{"compound": "dolomite-type B2MgO6Sn", "system": "holes", "method": "r2SCAN+SOC", "Seebeck coefficient at 300 K (doping 1e+18 per cm³) [μV/K]": 815, "Seebeck coefficient at 300 K (doping 1e+19 per cm³) [μV/K]": 616, "Seebeck coefficient at 300 K (doping 1e+20 per cm³) [μV/K]": 419, "Seebeck coefficient at 300 K (doping 1e+21 per cm³) [μV/K]": 226}
{"compound": "triclinic C16H8Cl2N6NiO4", "space_group": "P-1, #2", "method": "r2SCAN+rVV10 and HSE06", "static permittivity": 4.3}
{"compound": "monoclinic AsIn3S3", "space_group": "Cm, #8", "system": "absolute temperature 300 K", "method": "r2SCAN+rVV10", "frequency below which heat is carried in 100 nm grains (50%) [cm-1]": 42, "frequency below which heat is carried in 100 nm grains (90%) [cm-1]": 93}
{"compound": "breyite (monocalcium silicate)", "method": "DFT (r2SCAN)", "band edge's slope at 300 K (conduction edge at a fixed lattice) [meV/K]": -0.39, "band edge's zero point shift (conduction edge at a fixed lattice) [meV]": -234, "band edge's shift at 300 K (conduction edge at a fixed lattice) [meV]": -296}
{"compound": "orthorhombic Cu2S2SeSn", "space_group": "Cmc21, #36", "system": "holes", "method": "r2SCAN+SOC", "remark": "The undoped crystal's own electrons and holes change the coefficient by 10 μV/K or more up to 10¹⁹ per cm³ at 300 K, up to 10²⁰ at 600 K and up to 10²⁰ at 900 K, and the second set's often at heavier doping and lower temperature too. Those values, of which some even have their sign reversed, hang on the gap, and on giving electrons and holes the same relaxation time. r2SCAN usually makes a gap too narrow. HSE06 gives these bands a gap of 0.60 eV", "highest power factor over relaxation time (300 K) [×10¹⁰ W/(m K² s)]": 10, "highest power factor over relaxation time (600 K) [×10¹⁰ W/(m K² s)]": 29, "highest power factor over relaxation time (900 K) [×10¹⁰ W/(m K² s)]": 44}
{"compound": "D023-Ga3Zr", "method": "DFT (r2SCAN)", "plasma energy [eV]": 4.9, "root mean square Fermi speed [×10⁶ m/s]": 0.87, "states of both spins at Fermi level [per eV per atom]": 0.21, "electron phonon coupling lambda": 0.27, "transport electron phonon coupling": 0.27, "phonon energy below which half of the transport coupling lies [meV]": 17}
{"compound": "orthorhombic O7SeTe2", "space_group": "Pmn21, #31", "system": "conduction electrons", "method": "r2SCAN+SOC", "highest power factor over relaxation time (300 K) [×10¹⁰ W/(m K² s)]": 15, "highest power factor over relaxation time (600 K) [×10¹⁰ W/(m K² s)]": 27, "highest power factor over relaxation time (900 K) [×10¹⁰ W/(m K² s)]": 31}
{"compound": "KSi2BO6", "space_group": "P212121", "method": "DFT (r2SCAN)", "elastic constant (C11) [GPa]": 128, "elastic constant (C12) [GPa]": 10.7, "elastic constant (C13) [GPa]": 25.6, "elastic constant (C22) [GPa]": 146, "elastic constant (C23) [GPa]": 26.4, "elastic constant (C33) [GPa]": 157}